Relaxed structures from a DFT study of interstitial N in In2O3 (Ia-3)

They can include metastable forms, forms that only their symmetry keeps from distorting, and reference structures, such as a clean host or a free molecule. Many lattices were held, and may come from another functional. Learned potentials proposed many of the starting structures, and made any amorphous part.

A supercell with the defect (64 In, 1 N and 96 O atoms, charge +2, net moment 1 μB), relaxed in HSE06:
161
Lattice="0 -10.157 -10.157 0 -10.157 10.157 -10.157 0 10.157" pbc="T T T"
In -2.201 -10.152 -7.636
In -0.011 -7.612 -7.266
O -0.969 -11.592 -6.413
O -1.436 -8.803 -6.07
In -2.58 -12.333 -5.102
In -0.007 -10.11 -5.121
In -0.001 -5.071 -5.063
O -1.491 -13.963 -4.078
O -3.645 -8.819 -4.104
O -4.094 -11.573 -3.727
O -1.324 -11.124 -3.705
O -0.971 -6.518 -3.744
In -2.296 -15.328 -2.605
In -2.884 -10.158 -2.536
In -2.19 -5.085 -2.537
In -5.079 -12.687 -2.198
In -0.025 -7.652 -2.2
O -3.602 -14.222 -1.391
O -6.432 -11.131 -1.421
O -1.357 -9.215 -1.388
O -4.118 -8.729 -1.344
O -0.957 -3.673 -1.33
O -0.81 -13.096 -1.239
O -1.408 -16.428 -0.991
O -3.694 -11.473 -0.961
O -1.423 -6.443 -0.978
In -7.613 -12.355 0
In -5.109 -10.133 0.002
In -2.586 -7.943 -0.002
In -5.055 -5.09 -0.001
In -0.002 -5.104 -0.002
In -2.534 -2.881 0
In -2.671 -12.933 0.14
In -0.097 -10.065 0.166
O -3.638 -16.566 0.957
O -6.522 -8.812 0.976
O -3.665 -6.409 0.975
O -1.423 -1.329 0.965
O -1.545 -11.444 1.151
O -0.975 -18.866 1.33
O -1.354 -14.231 1.342
O -6.046 -11.581 1.344
O -4.108 -3.647 1.35
O -4.149 -13.839 1.373
O -8.818 -11.13 1.424
O -3.771 -9.166 1.438
O -1.043 -8.665 1.391
O -6.425 -6.04 1.424
O -1.339 -4.112 1.421
In -0.019 -12.67 2.233
In -5.101 -7.611 2.201
In 0 -2.543 2.181
In -2.884 -15.236 2.545
In -7.279 -10.16 2.535
In -2.887 -5.072 2.532
In -2.267 -10.109 2.633
In -5.088 -12.693 2.9
In -5.063 -2.54 2.909
O -1.338 -16.182 3.642
O -6.414 -14.288 3.641
O -8.818 -9.171 3.648
O -1.358 -6.07 3.645
O -4.102 -16.66 3.728
O -9.202 -13.825 3.73
O -3.758 -11.139 3.695
O -6.059 -8.74 3.74
O -4.119 -6.492 3.729
O -6.425 -4.093 3.664
O -3.738 -0.955 3.655
O -0.968 -11.582 3.8
O -3.655 -13.893 4.112
O -6.506 -11.503 4.101
O -1.415 -8.816 4.138
O -8.748 -6.415 4.117
O -3.654 -3.741 4.121
In -7.573 -13.075 5.026
In -2.574 -7.3 5.049
In 0 -5.162 5.023
In -5.081 -20.303 5.082
In -2.545 -17.424 5.077
In -5.07 -15.247 5.079
In -2.538 -12.362 5.111
In -5.084 -10.164 5.082
In -7.618 -7.95 5.06
In -5.11 -5.083 5.062
In -7.62 -2.873 5.098
O -6.502 -16.578 6.047
O -8.676 -11.466 6.01
O -3.666 -8.823 6.047
O -6.518 -6.425 6.046
O -1.416 -13.898 6.069
O -8.808 -14.34 6.398
O -6.06 -13.817 6.426
O -4.116 -11.577 6.437
O -9.177 -8.749 6.426
O -1.004 -6.525 6.408
O -6.037 -3.663 6.43
O -6.417 -19.344 6.501
O -3.736 -16.207 6.501
O -1.344 -11.125 6.544
O -6.409 -9.18 6.489
O -3.793 -6.081 6.472
O -8.808 -4.109 6.519
In -10.133 -12.747 6.836
In -5.079 -17.774 7.269
In -5.096 -7.631 7.267
In -7.263 -15.233 7.616
In -7.907 -10.128 7.58
In -2.88 -10.144 7.626
In -7.277 -5.092 7.62
In -10.137 -17.748 7.949
In -5.066 -12.701 7.962
O -9.015 -12.166 8.647
O -8.834 -16.143 8.75
O -3.719 -14.261 8.737
O -1.348 -9.105 8.737
O -8.806 -6.128 8.731
O -6.06 -16.657 8.81
O -6.479 -11.142 8.767
O -4.106 -8.72 8.811
O -6.044 -6.508 8.809
O -9.191 -1.402 8.829
O -8.74 -18.937 9.176
O -6.456 -13.91 9.198
O -3.673 -11.49 9.193
O -8.774 -8.966 9.19
O -6.455 -3.743 9.184
N -10.145 -12.134 9.358
In -7.623 -7.312 10.146
In -5.072 -5.097 10.149
In -10.152 -20.292 10.158
In -7.602 -17.426 10.155
In -5.07 -10.136 10.151
In -2.535 -7.934 10.153
In -10.12 -15.292 10.261
In -7.465 -12.429 10.289
O -6.509 -8.825 11.117
O -8.726 -3.752 11.11
O -8.732 -13.903 11.162
O -9.164 -16.684 11.523
O -6.003 -11.552 11.54
O -8.802 -11.139 11.523
O -9.18 -6.531 11.482
O -3.737 -9.168 11.572
O -6.414 -6.069 11.561
In -5.078 -7.617 12.35
In -7.949 -15.245 12.733
In -7.272 -10.15 12.707
In -7.952 -5.091 12.665
In -10.146 -7.624 13.05
O -8.824 -9.208 13.806
O -9.189 -13.807 13.9
O -6.051 -8.733 13.887
O -8.719 -6.446 14.233
O -6.499 -11.498 14.274
In -7.608 -7.971 15.233
In -10.155 -10.165 15.265
O -8.732 -11.498 16.229
O -9.177 -8.719 16.573
In -10.154 -12.695 17.455
In -7.962 -10.15 17.779
